Simulation summary

At the r²SCAN level, AsTl (C2/m) shows a calculated density of 8.11 g/cm^3, an energy relative to competing phases of 22 meV atom⁻¹, an E_coh per atom of 2.49 eV per atom and a Fermi-level density of states of 0.28 per eV per atom.
At the r2SCAN+rVV10 level, stannite Cu2SiTe4Zn shows a calculated density of 5.80 g/cm^3, an energy relative to competing phases of 11 meV atom⁻¹ and an E_coh per atom of 3.30 eV per atom. In experiments on Cu2SiTe4Zn (I-42m), the density is 5.77 g/cm³ (stannite, 300 K, X-ray).
According to r²SCAN, 5H-AlCaSi has a calculated density of 2.38 g/cm^3, an energy relative to competing phases of -3 meV atom⁻¹, an E_coh per atom of 3.90 eV per atom and a Fermi-level density of states of 0.37 per eV per atom.
According to r²SCAN, AlBF2O3Ra (P-62c) has a calculated density of 5.68 g/cm^3, an energy relative to competing phases of -31 meV atom⁻¹ and an E_coh per atom of 6.12 eV per atom.
At the r²SCAN level, Fe3Mn2Si (I4_1/amd) shows a calculated density of 7.14 g/cm^3, an energy relative to competing phases of 77 meV atom⁻¹, an E_coh per atom of 4.29 eV per atom and a Fermi-level density of states of 0.56 per eV per atom.
At the r²SCAN level, Co2In5Sc2Zr2 (P2/m) shows a calculated density of 7.16 g/cm^3, an energy relative to competing phases of 0 meV atom⁻¹, an E_coh per atom of 4.14 eV per atom and a Fermi-level density of states of 0.54 per eV per atom.
At the r²SCAN level, Ag2BeGeO4 (I-4) shows a calculated density of 6.37 g/cm^3, an energy relative to competing phases of 19 meV atom⁻¹ and an E_coh per atom of 4.57 eV per atom.
At the r²SCAN level, RuBe4 (Cmcm) shows a calculated density of 5.01 g/cm^3, an energy relative to competing phases of 57 meV atom⁻¹, an E_coh per atom of 4.59 eV per atom and a Fermi-level density of states of 0.27 per eV per atom.
According to r2SCAN+rVV10, SrMg4Sn2 (P42/mnm) has a calculated density of 3.85 g/cm^3, an energy relative to competing phases of 17 meV atom⁻¹, an E_coh per atom of 2.70 eV per atom and a Fermi-level density of states of 0.38 per eV per atom.
At the r²SCAN level, La2Ni3Si4Zn (P-4m2) shows a calculated density of 6.29 g/cm^3, an energy relative to competing phases of 16 meV atom⁻¹, an E_coh per atom of 4.92 eV per atom and a Fermi-level density of states of 0.46 per eV per atom.
At the r²SCAN level, Hf4TiC5 (I4/m) shows a calculated density of 11.31 g/cm^3, an energy relative to competing phases of 34 meV atom⁻¹, an E_coh per atom of 7.85 eV per atom and a Fermi-level density of states of 0.12 per eV per atom.
According to r²SCAN, Ti4NiBi2 (I4/mcm) has a calculated density of 8.16 g/cm^3, an energy relative to competing phases of -45 meV atom⁻¹, an E_coh per atom of 4.33 eV per atom and a Fermi-level density of states of 0.41 per eV per atom.
According to r2SCAN+U, Mo2O23P4Si4 (P-1) has a calculated density of 2.89 g/cm^3 and an energy relative to competing phases of 7 meV atom⁻¹.
At the r²SCAN level, Zn4Ga2O7 (P63/mmc) shows a calculated density of 5.87 g/cm^3, an energy relative to competing phases of 63 meV atom⁻¹ and an E_coh per atom of 4.20 eV per atom.
According to r²SCAN, AgLaMg (P-62m) has a calculated density of 5.71 g/cm^3, an energy relative to competing phases of -18 meV atom⁻¹, an E_coh per atom of 3.11 eV per atom and a Fermi-level density of states of 1.04 per eV per atom.
At the r²SCAN level, Ag4Ca3 (R-3) shows a calculated density of 5.38 g/cm^3, an energy relative to competing phases of 32 meV atom⁻¹, an E_coh per atom of 2.80 eV per atom and a Fermi-level density of states of 0.41 per eV per atom.